{"formula": "W on Ga's site with added F near the interface of amorphous SiO2 on amorphous InGaZnO4 (model 2)", "case": "6.8 Å into the amorphous InGaZnO4 from interface 1", "xc": "r²SCAN", "remark": "one site in one model; includes a wider rearrangement of the stack; not checked against measurements", "binding energy (positive if bound) relative to interstitial F 7.0 Å into the amorphous InGaZnO4 (Fermi level at the VBM of amorphous InGaZnO4) [eV]": 0.12, "binding energy (positive if bound) relative to interstitial F 7.0 Å into the amorphous InGaZnO4 (Fermi level at mid-gap of amorphous InGaZnO4) [eV]": 0.66, "binding energy (positive if bound) relative to interstitial F 7.0 Å into the amorphous InGaZnO4 (Fermi level at the CBM of amorphous InGaZnO4) [eV]": 0.66}